LiIBr2 (R-3m, no. 166) was studied in SevenNet-l3i5 (machine-learned potential), where its energy of formation equals -0.9 eV/atom.